1. pyrite-type OsSe2, under biaxial strain of -3.6% in the (001) plane, other dimensions fixed: MACE-MPA-0 (machine-learned potential) strain energy per atom 83.23 meV per atom, mean in-plane normal stress in the tension-positive convention -22.94 GPa
2. MnCoTe2S2 (space group Pm), +3.6% biaxial strain in the (001) plane: PBE (remark: doubtful) net magnetization 0.33 μB per atom